## Ba4 O15 Sr1 Zr5 (space group No. 65), under biaxial strain of +1.5% in the (001) plane
PET-MAD-S 1.6 (machine-learned potential) results
average volume per atom: 15.1 Å³ per atom

## ordered SnS$_{0.5}$Se$_{0.5}$ (space group No. 123), at the lattice parameters of Cd$_{2}$SSe
DFT (PBE) results
lowest zone-center optical phonon frequency (negative if imaginary): 47.17 1/cm

## Al1 Au1 (space group No. 11)
DFT (PBE) results
average volume per atom: 17.7 Å³ per atom

## Ni4 Pt1 Zn5 (space group No. 12), -3% axial strain in the [100] direction
PET-OMat-S (machine-learned potential) results
average volume per atom: 12.5 Å³ per atom